Computed values

reaction Ti(CH3)2Cp2(g) + 2 SiH3CH3(g) → TiSi2(s) + 14/3 CH3CCH(g) + 14/3 H2(g) by r²SCAN+rVV10//rev-vdW-DF2 (remark: this method missed its lab check, putting depositions too far uphill) => electronic energy of reaction 9.48 eV, ΔrG at 200 °C, pi = 1 bar for every gas 4.42 eV, ΔrG at 300 °C, pi = 1 bar for every gas 3.51 eV, ΔrG at 400 °C, pi = 1 bar for every gas 2.59 eV
reaction MoO2(acac)2(g) + 4/3 BH3(g) → Mo(s) + 4/3 BH2OC(CH3)(CHC(CH3)(O))(g) + 10/3 CO(g) + 3 H2(g), acac: acetylacetonate by optB88-vdW//rev-vdW-DF2 (remark: this method missed its lab check, putting depositions too far uphill) => electronic energy of reaction 3.77 eV, ΔrG at 200 °C, pi = 1 bar for every gas -0.43 eV, ΔrG at 300 °C, pi = 1 bar for every gas -1.17 eV, ΔrG at 400 °C, pi = 1 bar for every gas -1.91 eV
reaction WCl₆(g) + 2 (CH₃)₂NNH₂(g) → W(s) + 2 CH₃NCH₂(g) + N₂(g) + 6 HCl(g) by rev-vdW-DF2 (remark: this method missed its lab check, putting depositions too far uphill) => electronic energy of reaction 2.39 eV, ΔrG at 200 °C, pi = 1 bar for every gas -2.66 eV, ΔrG at 300 °C, pi = 1 bar for every gas -3.54 eV, ΔrG at 400 °C, pi = 1 bar for every gas -4.42 eV
reaction Ir(acac)(CO)2(g) + 27/2 O3(g) → Ir(s) + 7 CO2(g) + 27/2 O2(g) + 7/2 H2O(g), acac: acetylacetonate by RPBE//rev-vdW-DF2 (remark: this method missed its lab check, putting depositions too far uphill) => electronic energy of reaction -48.09 eV, ΔrG at 200 °C, pi = 1 bar for every gas -54.25 eV, ΔrG at 300 °C, pi = 1 bar for every gas -55.56 eV, ΔrG at 400 °C, pi = 1 bar for every gas -56.85 eV